[TASK] Hf on Si's site near the interface of monoclinic HfO2(001) on amorphous SiO2, distance to interface 2 = 0.9 Å, in a-SiO₂, O coordination number 4 (remark: one site in one model; the same calculation in HSE06 missed its lab check): transition level above valence band of monoclinic HfO2 (0/-1) = 5.29 eV